Calculated properties

Calculations on a neutral Al vacancy (next to 12 Al) in TaAl7 (Fm-3m) (64-atom cell) with HSEsol yield a near-Fermi-level density of states (DOS, window half-width ≈ 0.4 eV) of 0.522 states/eV per atom.
Calculations on a neutral In-on-Sb antisite (4-fold site) in Au5Ag2In6Sb2 (P1) (30-atom cell, from the pure elements) with PET-OMat-S (machine-learned potential) yield a defect formation enthalpy ΔH_f of -0.49 eV.
With HISS, we obtain for the (001) surface of Ag4TeO5 (I4/m) (5.9 Å film) (remark: doubtful: this k-mesh is coarse for a metal) an electron affinity (EA) of 4.46 eV.
Calculations on NaBa4Ta3O12 (Im-3m) with HSE06+BSE yield a lowest direct exciton binding energy of 0.777 eV, a first bright exciton energy E_X of 4.162 eV and a RI at 589 nm (incl. excitons) of 2.203.
With hybrid DFT (HSE06), we obtain for substitutional Te on the S site (site 4 of 4) in a sheet of Hf3TiS4Se4 (substitution level 1/12) a computed maximum bandgap in the neighbourhood of the Fermi energy of 1.087 eV and a computed ε(lowest unoccupied) − ε(highest occupied) of 1.087 eV.
With BEEF-vdW, we obtain for orthorhombic BaMgF4(010) (Cmc2_1) (slab thickness = 14.6 Å) (remark: doubtful: it includes the strain energy of another functional's geometry) a surface formation energy of 0.39 J m⁻².
Calculations on cubic Ba4S3O (P-43m) with DFT (PBEsol) yield a polycrystalline transverse sound velocity of 1.074 km s⁻¹ and a Debye characteristic temperature from elastic data of 109.3 K.
Calculations on Cr substituting for Mo (next to 4 S and 2 Se) in Mo2V2S3Se5 (Pm) (1 in 4) with r2SCAN+rVV10 yield a degree of spin polarisation around E_F of -25.92 % and a largest local spin magnetic moment μ_spin of 2.094 μ_B.